Computed values

| crystal | system | theory | remark | solute segregation energy at the as-cleaved fracture surface, no redistribution to more stable sites, relative to a substitutional site in bulk Ru (negative means attraction to the surface) [eV] |
|---|---|---|---|---|
| Sn in hcp Ru at the symmetric tilt grain boundary with boundary plane (11-21) and rotation axis [1-100] | solute coverage of one atom per 0.84 nm² | DFT-r2SCAN | not checked against measurements; the host has moments that may be an artifact | -3.10 |